First-principles data

When Ni3O4 (Cmmm) is calculated with Boltzmann equation in r2SCAN+U (remark: without scattering by spins), the lattice thermal conductivity anisotropy κ_max/κ_min at room temperature (r2SCAN+U, BTE) is 2.04, the smallest principal value of the lattice thermal conductivity tensor at room temperature from the Boltzmann transport equation with r²SCAN+U is 17.40 W/(m K) and the average κ_lat (r2SCAN+U, 300 K) is 23.7 W/(m K).
When WBO3 (P63/m) is calculated with Boltzmann equation in r2SCAN+U (remark: without scattering by spins), the lattice thermal conductivity anisotropy κ_max/κ_min at room temperature (r2SCAN+U, BTE) is 1.63, the smallest principal value of the lattice thermal conductivity tensor at room temperature from the Boltzmann transport equation with r²SCAN+U is 15.27 W/(m K), the average lattice thermal conductivity at room temperature from the Boltzmann transport equation with r2SCAN+U is 18.47 W/(m K) and the average κ_lat (r2SCAN+U, 300 K, grain size 20 nm) is 5.3 W/(m K).
We ran Boltzmann equation in r2SCAN+U on MgVSiO4 (P4_122) (remark: without scattering by spins) and found that its lattice thermal conductivity anisotropy κ_max/κ_min at room temperature (r2SCAN+U, BTE) is 1.01, its smallest principal value of the lattice thermal conductivity tensor at room temperature from the Boltzmann transport equation with r²SCAN+U is 24.53 W/(m K) and its average κ_lat (r2SCAN+U, 300 K) is 24.6 W/(m K).
We ran Boltzmann equation in r2SCAN+U on SnV3O8 (P1) (remark: without scattering by spins) and found that its lattice thermal conductivity anisotropy κ_max/κ_min at room temperature (r2SCAN+U, BTE) is 1.40, its smallest principal value of the lattice thermal conductivity tensor at room temperature from the Boltzmann transport equation with r²SCAN+U is 8.06 W/(m K) and its average κ_lat (r2SCAN+U, 300 K) is 10.15 W/(m K).
We ran Boltzmann equation in r2SCAN+U on NiMnO2F2 (P2/c) (remark: without scattering by spins) and found that its lattice thermal conductivity anisotropy κ_max/κ_min at room temperature (r2SCAN+U, BTE) is 1.45, its smallest principal value of the lattice thermal conductivity tensor at room temperature from the Boltzmann transport equation with r²SCAN+U is 13.32 W/(m K) and its average κ_lat (r2SCAN+U, 300 K) is 15.5 W/(m K).
When γ-CoV2O6 (P-1) is calculated with Boltzmann equation in r2SCAN+U (remark: without scattering by spins), the lattice thermal conductivity anisotropy κ_max/κ_min at room temperature (r2SCAN+U, BTE) is 1.48, the smallest principal value of the lattice thermal conductivity tensor at room temperature from the Boltzmann transport equation with r²SCAN+U is 3.74 W/(m K) and the average κ_lat (r2SCAN+U, 300 K) is 4.68 W/(m K).
We ran Boltzmann equation in r2SCAN+U on Na2PbNiO4 (Pbcm) (remark: without scattering by spins) and found that its lattice thermal conductivity anisotropy κ_max/κ_min at room temperature (r2SCAN+U, BTE) is 1.45, its smallest principal value of the lattice thermal conductivity tensor at room temperature from the Boltzmann transport equation with r²SCAN+U is 3.22 W/(m K) and its average κ_lat (r2SCAN+U, 300 K) is 4.05 W/(m K).
We ran Boltzmann equation in r2SCAN+U on Mg3VO4 (P2/c) (remark: without scattering by spins) and found that its lattice thermal conductivity anisotropy κ_max/κ_min at room temperature (r2SCAN+U, BTE) is 1.34, its smallest principal value of the lattice thermal conductivity tensor at room temperature from the Boltzmann transport equation with r²SCAN+U is 19.62 W/(m K) and its average κ_lat (r2SCAN+U, 300 K) is 23.2 W/(m K).
We ran Boltzmann equation in r2SCAN+U on Ba4Cu2Sc2O9 (Fmmm) (remark: without scattering by spins) and found that its lattice thermal conductivity anisotropy κ_max/κ_min at room temperature (r2SCAN+U, BTE) is 1.21, its smallest principal value of the lattice thermal conductivity tensor at room temperature from the Boltzmann transport equation with r²SCAN+U is 2.84 W/(m K) and its average κ_lat (r2SCAN+U, 300 K) is 3.20 W/(m K).
We ran Boltzmann equation in r2SCAN+U on TiV3O8 (P1) (remark: without scattering by spins) and found that its lattice thermal conductivity anisotropy κ_max/κ_min at room temperature (r2SCAN+U, BTE) is 1.31, its smallest principal value of the lattice thermal conductivity tensor at room temperature from the Boltzmann transport equation with r²SCAN+U is 6.25 W/(m K) and its average κ_lat (r2SCAN+U, 300 K) is 7.06 W/(m K).